Computed values

When Si_Cr in C15 Cr2Ti (substitution level 1/16) is calculated with r²SCAN, the energy of substitution is -1.55 eV.

We ran MS0 on Si_C in SrCO3 (strontium carbonate) (No. 44) (substitution level 1/8) (remark: doubtful: it includes the strain energy of another functional's geometry) and found that its energy of substitution is -1.61 eV.

When As_Al in full-Heusler AlCo2Mn (substitution level 1/8) is calculated with MACE-MPA-0 (machine-learned potential), the energy of substitution is 0.64 eV.

We ran GGA-PBEsol on F substituting for O in Ca4IrO6 (R-3c) (1 in 24) and found that its energy of substitution is -0.84 eV.

We ran DFT-LDA on Pb substituting for Ga in Zn2GaNO2 (Cmc21) (1 in 6) (remark: doubtful: it includes the strain energy of another functional's geometry) and found that its energy of substitution is 3.81 eV.

We ran HSE on Ag substituting for K in KCuS (P63/mmc) (1 in 8) (remark: doubtful: it includes the strain energy of another functional's geometry) and found that its energy of substitution is 2.29 eV.

We ran TM on Cu_Rh in InRh3Mg3 (No. 166) (substitution level 1/12) (remark: doubtful: it includes the strain energy of another functional's geometry) and found that its energy of substitution is 0.85 eV.

When Ga substituting for In in Mg8Ag2In (Imm2) (1 in 4) is calculated with DFT-LDA (remark: doubtful: it includes the strain energy of another functional's geometry), the energy of substitution is -0.16 eV.

When Ce substituting for Nb in NbS (P3m1) (1 in 18) is calculated with optPBE-vdW (remark: doubtful: it includes the strain energy of another functional's geometry), the energy of substitution is -0.63 eV.

We ran HSE on Ga substituting for B (next to 1 C) in B6C (R-3m) (1 in 48) and found that its energy of substitution is 4.02 eV.

We ran DFT-LDA on Cu_Ag in Ag2CaO4 (No. 88) (substitution level 1/8) (remark: doubtful: it includes the strain energy of another functional's geometry) and found that its energy of substitution is -0.97 eV.

We ran PET-OMAD-S (machine-learned potential) on Al_Zn in ZnMo3 (No. 223) (substitution level 1/8) and found that its energy of substitution is -1.03 eV.

We ran GGA-PBEsol on S_C in NbTa4C4 (No. 87) (substitution level 1/16) and found that its energy of substitution is 1.45 eV.

We ran AM05 on Si substituting for P in ScAgP2O7 (C2) (1 in 6) (remark: doubtful: it includes the strain energy of another functional's geometry) and found that its energy of substitution is -0.06 eV.

We ran MACE-MPA-0 (machine-learned potential) on Sc_Ta in TaSi2 (tantalum disilicide) (No. 151) (substitution level 1/9) and found that its energy of substitution is 0.48 eV.

When Au_Si in CsCl-type ruthenium monosilicide (No. 221) (substitution level 1/16) is calculated with PET-OMat-S (machine-learned potential), the energy of substitution is 2.46 eV.

We ran MACE-MPA-0 (machine-learned potential) on Pt_Co in ThCr2Si2-type Co2LaSi2 (No. 139) (substitution level 1/10) and found that its energy of substitution is -0.79 eV.

When Sn_Sb in Cd2RbCsSb2 (No. 164) (substitution level 1/8) is calculated with GGA-PBEsol, the energy of substitution is 0.99 eV.

When Ni_Se (site 1 of 3) in HfSe3 (hafnium triselenide) (No. 11) (substitution level 1/24) is calculated with BEEF-vdW (remark: doubtful: it includes the strain energy of another functional's geometry), the energy of substitution is 0.83 eV.

We ran vdW-DF-cx on Rh_Os in OsLi4H6 (No. 167) (substitution level 1/4) (remark: doubtful: it includes the strain energy of another functional's geometry) and found that its energy of substitution is 0.42 eV.

When F substituting for N in rock-salt InN (Fm-3m) (1 in 16) is calculated with PET-MAD-S 1.6 (machine-learned potential), the energy of substitution is -3.49 eV.

When Ni_Al (6-fold site) in Al7Ag2Y3 (No. 12) (substitution level 1/21) is calculated with DFT-LDA (remark: doubtful: it includes the strain energy of another functional's geometry), the energy of substitution is 0.06 eV.

When Ga_Ge in chalcopyrite zinc germanium arsenide (substitution level 1/10) is calculated with HSE (remark: doubtful: it includes the strain energy of another functional's geometry), the energy of substitution is 0.10 eV.

When Ti_Zr (6-fold site) in FeZr10Sb5 (No. 5) (substitution level 1/20) is calculated with HSE (remark: doubtful: it includes the strain energy of another functional's geometry), the energy of substitution is 0.04 eV.